DFT results

V5S4 (I4/m, No. 87) by r²SCAN => formation energy from the elements -1.06 eV/atom
WTaS2Se2 (Cm, No. 8), two-dimensional crystal, 1L nanosheet by PET-MAD-S 1.6 (machine-learned potential) (remark: doubtful: it includes the strain energy of another functional's geometry) => formation energy from the elements -0.91 eV/atom
WZr2Si2 (P4/mbm, No. 127) by PET-OMAD-S (machine-learned potential) => formation energy from the elements -0.80 eV/atom
ordered Ba2Zn0.5Cd0.5AsSb (Cm, No. 8) by vdW-DF3-opt2 (remark: doubtful: it includes the strain energy of another functional's geometry) => formation energy from the elements -0.93 eV/atom
HfP2O6Cl2 (P-3m1, No. 164) by SevenNet-0+D3(BJ) (machine-learned potential) => formation energy from the elements -2.41 eV/atom
BiCaS2Cl (C2/m, No. 12) by r²SCAN => formation energy from the elements -1.51 eV/atom
Ga2InTe3 (Cm, No. 8) by HSE06+D3(BJ) (remark: doubtful: it includes the strain energy of another functional's geometry) => formation energy from the elements -0.37 eV/atom
MoTiSi (P-62m, No. 189) by r2SCAN-L (remark: doubtful: it includes the strain energy of another functional's geometry) => formation energy from the elements -0.54 eV/atom
CdPb4Se2Te3 (Cm, No. 8) by revTPSS (remark: doubtful: it includes the strain energy of another functional's geometry) => formation energy from the elements -0.42 eV/atom
Bi2ScS4Cl (C2/m, No. 12) by PBEsol (remark: doubtful: it relaxed to a cell whose proportions differ from the given one's by over 8%) => formation energy from the elements -1.02 eV/atom
Sn3InPt2Sr2 (Cm, No. 8) by PBEsol => formation energy from the elements -0.76 eV/atom
In3Pt2Y2 (C2/m, No. 12) by HSE06 (remark: doubtful: it includes the strain energy of another functional's geometry) => formation energy from the elements -0.95 eV/atom
SnGaCu2La (P4/nmm, No. 129) by rMS-RPBEl (remark: doubtful: it includes the strain energy of another functional's geometry) => formation energy from the elements -0.53 eV/atom
Ni2HfTe3 (C2/m, No. 12) by LDA (remark: doubtful: it includes the strain energy of another functional's geometry) => formation energy from the elements -0.34 eV/atom
Sn3NbS8 (P2/m, No. 10) by LDA (remark: doubtful: it includes the strain energy of another functional's geometry) => formation energy from the elements -0.63 eV/atom
La6CSb2 (Fm-3m, No. 225) by r2SCAN+D3(BJ) => formation energy from the elements -0.71 eV/atom
AgSrP (P6_3/mmc, No. 194) by PET-OMAD-S+D3(BJ) (machine-learned potential) => formation energy from the elements -0.82 eV/atom
Ni2TiMgSb2 (I-42d, No. 122) by PET-OMat-S (machine-learned potential) => formation energy from the elements -0.53 eV/atom
GaRu3Sc4 (R-3m, No. 166) by PBEsol => formation energy from the elements -0.60 eV/atom
CdO (I4/m) by PBEsol => formation energy from the elements -0.94 eV/atom [experiment: CdO (monteponite, Fm-3m): formation enthalpy = -61.7 kcal/mol, or -1.34 eV/atom (298 K)]
Al2B4SbPAs4 (Cm, No. 8) by r²SCAN => formation energy from the elements -0.05 eV/atom
Co6FeHf2 (C2/m, No. 12) by r²SCAN => formation energy from the elements -0.22 eV/atom
AgNbTaF12 (P1, No. 1) by rev-vdW-DF2 => formation energy from the elements -2.82 eV/atom
NiCoRh8 (P2/m, No. 10) by r²SCAN (remark: doubtful) => formation energy from the elements 0.02 eV/atom